Computed values

clean Si(001)-2×1, with its top layer of Sb, reaction C (adatom) + Sb (top layer) → C (top layer) + Sb (adatom) (incorporation of an adatom), 2.36 nm² cell by RPBE//r2SCAN+rVV10 (remark: not checked against measurements; a structure isn't fully relaxed; includes a rearrangement of the surface; its electronic state is in doubt) -> incorporation energy, with negative values meaning that incorporation is favored -2.07 eV
clean Si(001)-2×1, strained by −1.5% in its plane, reaction In (adatom) + Si (top layer) → In (top layer) + Si (adatom) (incorporation of an adatom), 2.29 nm² cell by r2SCAN+rVV10 (remark: not checked against measurements) -> incorporation energy, with negative values meaning that incorporation is favored 0.63 eV
clean InP(110), reaction Ga (adatom) + In (top layer) → Ga (top layer) + In (adatom) (incorporation of an adatom), 1.47 nm² cell by HSE06-D3(BJ)//r2SCAN+rVV10 (remark: not checked against measurements) -> incorporation energy (negative if favourable) -0.58 eV
clean GaN(10-10) surface, reaction Mg (adatom) + Ga (top layer) → Mg (top layer) + Ga (adatom) (incorporation of an adatom), 1.32 nm² cell by ωB97M-V//r2SCAN+rVV10 (remark: not checked against measurements) -> incorporation energy, with negative values meaning that incorporation is favored -1.12 eV
clean AlAs(110), reaction Si (adatom) + Al (top layer) → Si (top layer) + Al (adatom) (incorporation of an adatom), 1.36 nm² cell by rev-vdW-DF2//r2SCAN+rVV10 (remark: not checked against measurements) -> incorporation energy, with negative values meaning that incorporation is favored -0.12 eV
clean GaN(10-10) surface, reaction Zn (adatom) + Ga (top layer) → Zn (top layer) + Ga (adatom) (incorporation of an adatom), 1.32 nm² cell by RPBE//r2SCAN+rVV10 (remark: not checked against measurements) -> incorporation energy, with negative values meaning that incorporation is favored -0.15 eV
clean Si(001)-2×1, with its top layer of Sb, reaction In (adatom) + Sb (top layer) → In (top layer) + Sb (adatom) (incorporation of an adatom), 2.36 nm² cell by RPBE//r2SCAN+rVV10 (remark: not checked against measurements; includes a rearrangement of the surface) -> incorporation energy (negative if favourable) 0.76 eV
clean Si(001)-2x1 with its in-plane lattice constant changed by −1.5%, reaction Ge (adatom) + Si (top layer) → Ge (top layer) + Si (adatom) (incorporation of an adatom), 2.29 nm² cell by r2SCAN+rVV10 (remark: not checked against measurements) -> incorporation energy, with negative values meaning that incorporation is favored 0.02 eV
clean Si(001)-2×1, with its top layer of Ge, reaction Ga (adatom) + Ge (top layer) → Ga (top layer) + Ge (adatom) (incorporation of an adatom), 2.36 nm² cell by rev-vdW-DF2//r2SCAN+rVV10 (remark: not checked against measurements) -> incorporation energy, with negative values meaning that incorporation is favored 0.15 eV
clean GaN(11-20), reaction Al (adatom) + Ga (top layer) → Al (top layer) + Ga (adatom) (incorporation of an adatom), 1.14 nm² cell by RPBE//r2SCAN+rVV10 (remark: not checked against measurements; includes a rearrangement of the surface) -> incorporation energy, with negative values meaning that incorporation is favored -1.70 eV
clean 2×1 Si(001) with all top-layer sites occupied by germanium, reaction As (adatom) + Ge (top layer) → As (top layer) + Ge (adatom) (incorporation of an adatom), 2.36 nm² cell by HSE06-D3(BJ)//r2SCAN+rVV10 (remark: not checked against measurements) -> incorporation energy, with negative values meaning that incorporation is favored -0.52 eV